## Ta₂Te₆V (C2/m, no. 12)
r2SCAN+rVV10 results
resistivity times mean free path along worst axis: 148 ×10⁻¹⁶ Ω m²